Calculated properties

Zn<sub>2</sub>Pd<sub>2</sub>MgSr [P-3m1] / r²SCAN / σ<sub>abs</sub>/V for a small spherical nanoparticle in water at λ = 400–700 nm: 32 μm²/μm³ / σ<sub>abs</sub>/V for a small spherical nanoparticle in water at λ = 700–1350 nm: 3.5 μm²/μm³
Cu<sub>5</sub>Ge [Cmmm] / r²SCAN / σ<sub>abs</sub>/V for a small spherical nanoparticle in water at λ = 400–700 nm: 24 μm²/μm³ / σ<sub>abs</sub>/V for a small spherical nanoparticle in water at λ = 700–1350 nm: 2.1 μm²/μm³
NdLiGe<sub>2</sub> [Pnma] / r²SCAN / σ<sub>abs</sub>/V for a small spherical nanoparticle in water at λ = 400–700 nm: 11 μm²/μm³ / σ<sub>abs</sub>/V for a small spherical nanoparticle in water at λ = 700–1350 nm: 5.0 μm²/μm³
Ga<sub>5</sub>AgCa<sub>2</sub> [Cmcm] / r²SCAN / σ<sub>abs</sub>/V for a small spherical nanoparticle in water at λ = 400–700 nm: 12 μm²/μm³ / σ<sub>abs</sub>/V for a small spherical nanoparticle in water at λ = 700–1350 nm: 4.2 μm²/μm³
AlAgPdMg [F-43m] / r²SCAN / σ<sub>abs</sub>/V for a small spherical nanoparticle in water at λ = 400–700 nm: 30 μm²/μm³ / σ<sub>abs</sub>/V for a small spherical nanoparticle in water at λ = 700–1350 nm: 0.98 μm²/μm³
In<sub>3</sub>Bi<sub>3</sub>S<sub>8</sub> [R-3m] / r2SCAN+rVV10 / σ<sub>abs</sub>/V for a small spherical nanoparticle in water at λ = 400–700 nm: 6.1 μm²/μm³ / σ<sub>abs</sub>/V for a small spherical nanoparticle in water at λ = 700–1350 nm: 6.8 μm²/μm³
Ga<sub>2</sub>Cu<sub>3</sub>Pt<sub>3</sub> [Pmmm] / r²SCAN / σ<sub>abs</sub>/V for a small spherical nanoparticle in water at λ = 400–700 nm: 16 μm²/μm³ / σ<sub>abs</sub>/V for a small spherical nanoparticle in water at λ = 700–1350 nm: 4.3 μm²/μm³
Ca4HgSn2 [R-3m] / r²SCAN / σ<sub>abs</sub>/V for a small spherical nanoparticle in water at λ = 400–700 nm: 17 μm²/μm³ / σ<sub>abs</sub>/V for a small spherical nanoparticle in water at λ = 700–1350 nm: 3.0 μm²/μm³
Sn<sub>3</sub>Pd<sub>4</sub>ScSr<sub>2</sub> [P-4m2] / r²SCAN / σ<sub>abs</sub>/V for a small spherical nanoparticle in water at λ = 400–700 nm: 27 μm²/μm³ / σ<sub>abs</sub>/V for a small spherical nanoparticle in water at λ = 700–1350 nm: 7.6 μm²/μm³
Zn<sub>9</sub>Ni<sub>2</sub>Ca<sub>3</sub> [Immm] / r²SCAN / σ<sub>abs</sub>/V for a small spherical nanoparticle in water at λ = 400–700 nm: 19 μm²/μm³ / σ<sub>abs</sub>/V for a small spherical nanoparticle in water at λ = 700–1350 nm: 4.3 μm²/μm³
AlPd<sub>9</sub>Ti<sub>2</sub> [P4/mmm] / r²SCAN / σ<sub>abs</sub>/V for a small spherical nanoparticle in water at λ = 400–700 nm: 8.9 μm²/μm³ / σ<sub>abs</sub>/V for a small spherical nanoparticle in water at λ = 700–1350 nm: 2.1 μm²/μm³
GaZn<sub>6</sub>Ag<sub>5</sub> [Immm] / r²SCAN / σ<sub>abs</sub>/V for a small spherical nanoparticle in water at λ = 400–700 nm: 11 μm²/μm³ / σ<sub>abs</sub>/V for a small spherical nanoparticle in water at λ = 700–1350 nm: 2.3 μm²/μm³
In<sub>2</sub>La<sub>6</sub>ON [Fm-3m] / r2SCAN+rVV10 / σ<sub>abs</sub>/V for a small spherical nanoparticle in water at λ = 400–700 nm: 25 μm²/μm³ / σ<sub>abs</sub>/V for a small spherical nanoparticle in water at λ = 700–1350 nm: 4.2 μm²/μm³
TlNi2S2 [I4/mmm] / r²SCAN / σ<sub>abs</sub>/V for a small spherical nanoparticle in water at λ = 400–700 nm: 16 μm²/μm³ / σ<sub>abs</sub>/V for a small spherical nanoparticle in water at λ = 700–1350 nm: 8.8 μm²/μm³
InAu<sub>2</sub>Sr<sub>2</sub> [P4/mbm] / r²SCAN / σ<sub>abs</sub>/V for a small spherical nanoparticle in water at λ = 400–700 nm: 29 μm²/μm³ / σ<sub>abs</sub>/V for a small spherical nanoparticle in water at λ = 700–1350 nm: 8.4 μm²/μm³
GaFe<sub>3</sub>N [R-3m] / r²SCAN / σ<sub>abs</sub>/V for a small spherical nanoparticle in water at λ = 400–700 nm: 12 μm²/μm³ / σ<sub>abs</sub>/V for a small spherical nanoparticle in water at λ = 700–1350 nm: 5.5 μm²/μm³
Sn<sub>6</sub>MgLa [P4/mmm] / r²SCAN / σ<sub>abs</sub>/V for a small spherical nanoparticle in water at λ = 400–700 nm: 10 μm²/μm³ / σ<sub>abs</sub>/V for a small spherical nanoparticle in water at λ = 700–1350 nm: 1.7 μm²/μm³
ordered LaRh<sub>2</sub>Ge<sub>1.5</sub>Si<sub>0.5</sub> [P-4m2] / r²SCAN / σ<sub>abs</sub>/V for a small spherical nanoparticle in water at λ = 400–700 nm: 20 μm²/μm³ / σ<sub>abs</sub>/V for a small spherical nanoparticle in water at λ = 700–1350 nm: 6.3 μm²/μm³
Zn<sub>4</sub>RuMg [Immm] / r²SCAN / σ<sub>abs</sub>/V for a small spherical nanoparticle in water at λ = 400–700 nm: 10 μm²/μm³ / σ<sub>abs</sub>/V for a small spherical nanoparticle in water at λ = 700–1350 nm: 5.7 μm²/μm³
ordered Sr<sub>1.5</sub>Ca<sub>0.5</sub>Mg [P4/mmm] / r²SCAN / σ<sub>abs</sub>/V for a small spherical nanoparticle in water at λ = 400–700 nm: 47 μm²/μm³ / σ<sub>abs</sub>/V for a small spherical nanoparticle in water at λ = 700–1350 nm: 7.3 μm²/μm³
Ir<sub>2</sub>La<sub>3</sub>O [C2/c] / r²SCAN / σ<sub>abs</sub>/V for a small spherical nanoparticle in water at λ = 400–700 nm: 13 μm²/μm³ / σ<sub>abs</sub>/V for a small spherical nanoparticle in water at λ = 700–1350 nm: 5.1 μm²/μm³
Ga<sub>3</sub>RuSc<sub>2</sub> [R-3m] / r²SCAN / σ<sub>abs</sub>/V for a small spherical nanoparticle in water at λ = 400–700 nm: 17 μm²/μm³ / σ<sub>abs</sub>/V for a small spherical nanoparticle in water at λ = 700–1350 nm: 6.1 μm²/μm³
MgBiTeO<sub>6</sub> [P-31c] / r²SCAN / σ<sub>abs</sub>/V for a small spherical nanoparticle in water at λ = 400–700 nm: 13 μm²/μm³ / σ<sub>abs</sub>/V for a small spherical nanoparticle in water at λ = 700–1350 nm: 10 μm²/μm³
Pt<sub>5</sub>Ni<sub>4</sub> [I4/mmm] / r²SCAN / σ<sub>abs</sub>/V for a small spherical nanoparticle in water at λ = 400–700 nm: 14 μm²/μm³ / σ<sub>abs</sub>/V for a small spherical nanoparticle in water at λ = 700–1350 nm: 2.7 μm²/μm³